First-principles data

r2SCAN + SOC gives electrons in MgPt(BO3)2 in R-3 a S (600 K, doping 1e+18 cm⁻³) of -842 μV K⁻¹, a S (600 K, doping 1e+19 cm⁻³) of -643 μV K⁻¹, a S (600 K, doping 1e+20 cm⁻³) of -445 μV K⁻¹ and a S (600 K, doping 1e+21 cm⁻³) of -246 μV K⁻¹.

r2SCAN+rVV10 predicts that monoclinic niobium ditelluride has a DOS(E_F) (with SOC) of 0.36 per eV per atom.

r2SCAN+rVV10 gives tetragonal Ca3SnSe4 (calcium tin selenide) in P4/mmm, No. 123 (T/K = 300) a lattice contribution to the thermal conductivity parallel to a of 5.2 W/(m K), a b-direction phonon thermal conductivity k_ph of 5.2 W/(m K) and a κ_lat (c axis) of 2.5 W/(m K).

HSE06 + SOC gives monoclinic CaBi4S7 (calcium bismuth sulfide) in Cm, No. 8 a relaxation-time-normalized electrical conductivity of the undoped crystal at 600 K of 0.00024 ×10¹⁸ per Ω m s and a relaxation-time-normalized electrical conductivity of the undoped crystal at 900 K of 0.012 ×10¹⁸ per Ω m s.

r²SCAN predicts that cubic Li2AgSb (lithium silver antimonide) in F-43m, No. 216 (remark: signs depend on the cell's orientation) has an e14 component of the piezoelectric stress tensor of 0.04 C m⁻².

GGA-PBEsol gives cubic Co (cobalt) in P4132, No. 213 an electron-phonon coupling strength in the minority spin channel of 0.61 and a λ_tr (minority spin) of 0.64.

r2SCAN and r2SCAN+rVV10 predicts that triclinic BaV2O2F8 in P-1, No. 2 has a low-frequency dielectric constant of 7.6.

r2SCAN + SOC gives rhombohedral ScInS2 (scandium indium sulfide) in R3m, No. 160 (remark: The undoped crystal's own electrons and holes change the coefficient by 10 μV/K or more up to 10¹⁸ per cm³ at 600 K and up to 10¹⁹ at 900 K, and the second set's often at heavier doping and lower temperature too. Those values hang on the gap, and on giving electrons and holes the same relaxation time. r2SCAN usually makes a gap too narrow. HSE06 gives these bands a gap of 0.88 eV) an undoped electrical conductivity over relaxation time along the a axis at 300 K of 9.1e-05 ×10¹⁸ per Ω m s, an undoped electrical conductivity over relaxation time along the a axis at 600 K of 0.035 ×10¹⁸ per Ω m s, an undoped electrical conductivity over relaxation time along the a axis at 900 K of 0.34 ×10¹⁸ per Ω m s, an intrinsic σ/τ along c at 300 K of 0.00022 ×10¹⁸ per Ω m s, an intrinsic σ/τ along c at 600 K of 0.082 ×10¹⁸ per Ω m s and an intrinsic σ/τ along c at 900 K of 0.74 ×10¹⁸ per Ω m s.

r²SCAN predicts that Ti4BN2 in Cmcm has a Drude plasma energy of 2.9 eV, an rms Fermi velocity of 0.32 ×10⁶ m/s, an Allen–Dynes logarithmically averaged phonon energy of 35 meV, a coupling-weighted RMS phonon energy of 44 meV, an electron-phonon coupling constant λ times mean square phonon energy of 610 meV² and a phonon energy at which the cumulative electron-phonon coupling λ(ω) reaches half its total of 35 meV.

HSE06 + SOC gives tetragonal ZrGeTe in P4/nmm, No. 129 an undoped electrical conductivity over relaxation time along the a axis at 300 K of 370 ×10¹⁸ per Ω m s, an undoped electrical conductivity over relaxation time along the a axis at 600 K of 370 ×10¹⁸ per Ω m s, an undoped electrical conductivity over relaxation time along the a axis at 900 K of 360 ×10¹⁸ per Ω m s, an intrinsic σ/τ along c at 300 K of 31 ×10¹⁸ per Ω m s, an intrinsic σ/τ along c at 600 K of 31 ×10¹⁸ per Ω m s and an intrinsic σ/τ along c at 900 K of 31 ×10¹⁸ per Ω m s.

r2SCAN+rVV10 and PBEsol+U gives hexagonal Ba3V2Se3S4 in P63, No. 173 a highest LO frequency of the IR-active modes of 498 cm⁻¹.

HSE gives orthorhombic SrCu2O3 (strontium copper oxide) in Cmmm, No. 65 a high-frequency dielectric constant of 4.57, an optical refractive index of 2.14, an optical anisotropy Δn of 0.587, a below-gap reflectance of 0.132 and an electronic part of the polarisability (α_el) of 10.3 Å³ per formula unit.

r2SCAN+U gives monoclinic ZnMnF4 (zinc manganese fluoride) in P21/c, No. 14 a nearest-neighbour bond length d(Zn–F) of 2.02 Å and a nearest-neighbour bond length d(Mn–F) of 2.09 Å.

r²SCAN gives Ba2LuIrO6 in Fm-3m a size of the spin moment per iridium atom with spin-orbit interaction included of 0.73 Bohr magnetons and a total spin mag. moment incl. SO coupling of 1.75 μB per formula unit.

r2SCAN+U gives PbVO3 in P4mm an average on-site force constant of Pb of 137 N/m, an average on-site force constant of V of 477 N/m and an average on-site force constant of O of 188 N/m.

r2SCAN+rVV10 gives orthorhombic Y3C (yttrium carbide) in Immm, No. 71 a percent a-axis strain at 1% volumetric strain of 0.31, a relative change in lattice constant b (%) for a volume expansion of 1% of 0.25 and a per cent change in c-axis length for a unit-cell volume change of 1 per cent of 0.44.